{"formula": "SrP₃", "sg": "C2/m", "xc": "r2SCAN+rVV10", "density [g/cm³]": 3.42, "energy above competing phases [meV/atom]": -40, "cohesive energy [eV/atom]": 3.94}
{"formula": "CsCl-type LaSb", "xc": "r2SCAN+rVV10", "density [g/cm³]": 7.02, "cohesive energy [eV/atom]": 4.73, "states at Fermi level [per eV per atom]": 0.481, "experiment": "LaSb (Fm-3m): cohesive energy 913 kJ/mol (heats of formation)"}